{"compound": "LaYAl2O6", "space_group": "Imm2", "method": "LDA", "energy of formation [eV per atom]": -3.8}
{"compound": "Pb4SSeTe2", "space_group": "R3m", "system": "+1% isotropic strain within the (0001) plane", "method": "LDA", "strain normal to the (0001) plane [%]": -1.129}